First-principles data

Hf2MoTiN2 (Amm2) by DFT-LDA (remark: doubtful: it includes the strain energy of another functional's geometry) → formation energy -1.35 eV/atom